DFT results

Within PBEsol ΔSCF on r²SCAN+rVV10 geometries, a surface Ir atom (bonded to 9 Ir, and to C of the adsorbate; 1.1 Å below the adsorbate-free surface's top heavy atom) beside reacted GaEt3 (split into C2H5Ga (on Ir and O), C2H5 (on O) and C2H5 (on Ir)) on Ir(111) slab with a p(2×2) array of O adatoms in threefold fcc positions (¼ monolayer) (surface coverage 0.98 nm⁻²) (remark: its lab check passed, but had no case like this; other products may be lower) is found to have a BE(Ir 4f7/2) relative to the Fermi edge with single-line experimental calibration of 60.34 eV and an Ir 4f7/2 CLS relative to the substrate component of -0.47 eV.